Benchmark for Tl5Se2I (I4/mcm)

Formation energy. Calculations give -0.455 eV/atom with HSE06+D3, -0.452 eV/atom with PBE and -0.513 eV/atom with r2SCAN+rVV10. In the lab it is -345.3 kJ/mol, or -0.4473 eV/atom (formation enthalpy, 298 K, EMF).